First-principles data

wurtzite CoO(0001) with 5.7 bridging OH per nm² (a model of cobalt's native oxide), reaction Mo(cht)(CO)3 → Mo(cht)(CO)2* + CO (Mo(cht)(CO)3 = tricarbonyl(cycloheptatriene)molybdenum), 1.40 nm² cell, gas at 10 Pa by transition-state theory on HSE06-D3(BJ)//r2SCAN+rVV10 (remark: r2SCAN+rVV10 missed its lab check on sticking probabilities; an approximate top, which may be no true saddle; includes a rearrangement of the surface; the adsorbed molecule has a nearly broken bond; the saddle may be that of another motion) → log10 of the net turnover frequency in s⁻¹ at 150 °C, neglecting competing reactions -13.4, log10 of the net turnover frequency in s⁻¹ at 250 °C, neglecting competing reactions -10.2, log10 of the net turnover frequency in s⁻¹ at 350 °C, neglecting competing reactions -8.5, log10 of the net turnover frequency in s⁻¹ at 450 °C, neglecting competing reactions -7.2
Cu2O(100) with 5.6 bridging OH per 100 Å² (model for the native oxide on copper), reaction HfCl4 → HfCl4* (between the inhibitors) at a full inhibitor layer of 3-hexyne (bound by hexyne + H* → C6H11*; 2.8 per nm²), at a gas pressure of 10 Pa, in a 1.43 nm² simulation cell by transition-state theory on optB88-vdW//r2SCAN+rVV10 (remark: not checked against measurements; a lower path may exist; from a constrained structure, not a true saddle; the top may be a constrained point on the way into the layer; with estimated vibrations) → log10 of the net turnover frequency in s⁻¹ at 150 °C, neglecting competing reactions -1.0, log10 of the net turnover frequency in s⁻¹ at 250 °C, neglecting competing reactions -0.9, log10 of the net turnover frequency in s⁻¹ at 350 °C, neglecting competing reactions -1.3
amorphous HfO2 with 6.7 OH per nm², reaction Hf(NMe2)4 → HfC8H24N4(H)* (in which the surface's O-H bond parts, with what it took from the surface in brackets; Hf(NMe2)4 = tetrakis(dimethylamido)hafnium) at a full inhibitor layer of 1,2-ethanedithiol (bound by ethanedithiol + OH* → C2H5S2* + H2O; 3.3 per nm²), 1.19 nm² cell, gas at 10 Pa by transition-state theory on r2SCAN+rVV10 (remark: not checked against measurements; one patch of a glass that a learned potential made; other bonds change too; the product can fall back, so it assumes a further step that takes 1 s; with estimated vibrations) → log10 of the net turnover frequency in s⁻¹ at 150 °C, neglecting competing reactions -7.0, log10 of the net turnover frequency in s⁻¹ at 250 °C, neglecting competing reactions -9.7, log10 of the net turnover frequency in s⁻¹ at 350 °C, neglecting competing reactions -11.5
clean (100) surface of TiN, reaction C2H5S* + H2 → EtSH + H* at a full inhibitor layer of ethanethiol (bound by EtSH → C2H5S* + ½ H2; 5.0 per nm²), at a gas pressure of 10 Pa, in a 1.78 nm² simulation cell by transition-state theory on optB88-vdW//r2SCAN+rVV10 (remark: r2SCAN+rVV10 missed its lab check on layers' densities and losses; from a constrained structure, not a true saddle; the loss may only thin the layer; with estimated vibrations) → log10 of the net turnover frequency in s⁻¹ at 150 °C, neglecting competing reactions -12.7, log10 of the net turnover frequency in s⁻¹ at 250 °C, neglecting competing reactions -8.9, log10 of the net turnover frequency in s⁻¹ at 350 °C, neglecting competing reactions -6.4, log10 of the net turnover frequency in s⁻¹ at 450 °C, neglecting competing reactions -4.6
amorphous Si3N4 with 4.3 F and 4.3 NH per nm², reaction N-H* + Ru(dmbd)(CO)3 → N-Ru(CO)3(dmbd·H)* (Ru(dmbd)(CO)3 = tricarbonyl(2,3-dimethylbutadiene)ruthenium), 1.16 nm² cell, gas at 10 Pa by transition-state theory on HSE06-D3(BJ)//r2SCAN+rVV10 (remark: r2SCAN+rVV10 missed its lab check on sticking probabilities; its edge-sharing tetrahedra may be unusually reactive; one patch of a glass that a learned potential made; the product can fall back, so it assumes a further step that takes 1 s; the slab has a lower form; with estimated vibrations) → log10 of the net turnover frequency in s⁻¹ at 150 °C, neglecting competing reactions -16.6, log10 of the net turnover frequency in s⁻¹ at 250 °C, neglecting competing reactions -14.0, log10 of the net turnover frequency in s⁻¹ at 350 °C, neglecting competing reactions -13.8, log10 of the net turnover frequency in s⁻¹ at 450 °C, neglecting competing reactions -13.9
Ru(0001) (clean surface), reaction Ru(tmm)(CO)3 → Ru(tmm)(CO)2* + CO* (Ru(tmm)(CO)3 = tricarbonyl(trimethylenemethane)ruthenium) at a full inhibitor layer of phenylphosphonic acid (bound by PhPO3H2 → PC6H6O3* + ½ H2; 1.9 per nm²), less one molecule per cell,, at a gas pressure of 10 Pa, in a 1.57 nm² simulation cell by transition-state theory on rev-vdW-DF2//r2SCAN+rVV10 (remark: not checked against measurements; from a constrained structure, not a true saddle; no saddle was found; the product can fall back, so it assumes a further step that takes 1 s; with estimated vibrations) → log10 of the net turnover frequency in s⁻¹ at 150 °C, neglecting competing reactions 0.6, log10 of the net turnover frequency in s⁻¹ at 250 °C, neglecting competing reactions 0.5, log10 of the net turnover frequency in s⁻¹ at 350 °C, neglecting competing reactions 0.4
W(110) (clean surface), reaction [C5H4N]* + Ru(tmm)(CO)3 → [C5H4N]Ru(tmm)(CO)2* + CO (Ru(tmm)(CO)3 = tricarbonyl(trimethylenemethane)ruthenium) at a full inhibitor layer of pyridine (bound by pyridine → C5H4N* + ½ H2; 4.7 per nm²), at a gas pressure of 10 Pa, in a 1.48 nm² simulation cell by transition-state theory on rev-vdW-DF2//r2SCAN+rVV10 (remark: not checked against measurements; from a constrained structure, not a true saddle; other bonds change too; the final products' energy is unknown; with estimated vibrations) → log10 of the net turnover frequency in s⁻¹ at 150 °C, neglecting competing reactions -32.9
Cu(111) (clean surface), reaction [C6H6N]* + Ru(dmpd)2 → dmpd* + [C6H6N]Ru(dmpd) (Ru(dmpd)2 = bis(2,4-dimethylpentadienyl)ruthenium) at a full inhibitor layer of aniline (bound by aniline → C6H6N* + ½ H2; 5.4 per nm²), less one molecule per cell,, at a gas pressure of 10 Pa, in a 1.48 nm² simulation cell by transition-state theory on rev-vdW-DF2//r2SCAN+rVV10 (remark: not checked against measurements; a higher saddle may lie on the way; a surface atom is drawn up, over an unknown barrier; no saddle was found; the products lie above the transition state; with estimated vibrations) → log10 of the net turnover frequency in s⁻¹ at 150 °C, neglecting competing reactions -37.1, log10 of the net turnover frequency in s⁻¹ at 250 °C, neglecting competing reactions -29.7, log10 of the net turnover frequency in s⁻¹ at 350 °C, neglecting competing reactions -24.6
Mo native oxide, modeled as a-MoO3 with 4.1 OH/nm², reaction Ru(EtCp)2 → C14H17Ru* + H* (by C-H scission; Ru(EtCp)2 = bis(ethylcyclopentadienyl)ruthenium) at a full inhibitor layer of pyridine (bound by pyridine → C5H4N* + H*; 2.0 per nm²), at a gas pressure of 10 Pa, in a 1.46 nm² simulation cell by transition-state theory on HSE06-D3(BJ)//r2SCAN+rVV10 (remark: not checked against measurements; a higher saddle may lie on the way; a structure isn't fully relaxed; from a constrained structure, not a true saddle; its electronic state is in doubt; one patch of a glass that a learned potential made; the product can fall back, so it assumes a further step that takes 1 s; with estimated vibrations) → log10 of the net turnover frequency in s⁻¹ at 150 °C, neglecting competing reactions -33.2, log10 of the net turnover frequency in s⁻¹ at 250 °C, neglecting competing reactions -27.0, log10 of the net turnover frequency in s⁻¹ at 350 °C, neglecting competing reactions -22.8
a-Al2O3 (7.2 OH/nm²), reaction [C2H3O2]* + MoO2(acac)2 → acac* + [C2H3O2]MoO2(acac)* (MoO2(acac)2 = bis(acetylacetonato)dioxomolybdenum) at a full inhibitor layer of acetic acid (bound by AcOH + OH* → C2H3O2* + H2O; 5.4 per nm²), at a gas pressure of 10 Pa, in a 1.11 nm² simulation cell by transition-state theory on rev-vdW-DF2//r2SCAN+rVV10 (remark: not checked against measurements; a higher saddle may lie on the way; crowded by its periodic images; from a constrained structure, not a true saddle; one patch of a glass that a learned potential made; the product can fall back, so it assumes a further step that takes 1 s; the reference layer relaxed to a lower form; the slab has a lower form; with estimated vibrations) → log10 of the net turnover frequency in s⁻¹ at 150 °C, neglecting competing reactions -30.9, log10 of the net turnover frequency in s⁻¹ at 250 °C, neglecting competing reactions -25.8, log10 of the net turnover frequency in s⁻¹ at 350 °C, neglecting competing reactions -23.0
Si(100)-(2×1):NH2,H (one pair per dimer, NH2 confined to one side of the dimer row), reaction [C4H9S]* + HfCl4 → Cl* + [C4H9S]HfCl3 at a full inhibitor layer of butanethiol (bound by BuSH + NH2* → C4H9S* + NH3; 3.4 per nm²), less one molecule per cell,, at a gas pressure of 10 Pa, in a 1.18 nm² simulation cell by transition-state theory on ωB97M-V//r2SCAN+rVV10 (remark: not checked against measurements; an unconfirmed saddle; the separated products may be too high; with estimated vibrations) → log10 of the net turnover frequency in s⁻¹ at 150 °C, neglecting competing reactions -7.5, log10 of the net turnover frequency in s⁻¹ at 250 °C, neglecting competing reactions -2.2, log10 of the net turnover frequency in s⁻¹ at 350 °C, neglecting competing reactions -0.5
Rh(111) (clean surface), reaction MoO2Cl2 → MoO2Cl* + Cl* at a full inhibitor layer of aniline (bound by aniline → C6H6N* + ½ H2; 3.0 per nm²), at a gas pressure of 10 Pa, in a 0.99 nm² simulation cell by transition-state theory on rev-vdW-DF2//r2SCAN+rVV10 (remark: not checked against measurements; its electronic state is in doubt; r2SCAN+rVV10's magnetism here may be an artefact; the product can fall back, so it assumes a further step that takes 1 s; with estimated vibrations) → log10 of the net turnover frequency in s⁻¹ at 250 °C, neglecting competing reactions -6.0, log10 of the net turnover frequency in s⁻¹ at 400 °C, neglecting competing reactions -7.6, log10 of the net turnover frequency in s⁻¹ at 550 °C, neglecting competing reactions -8.6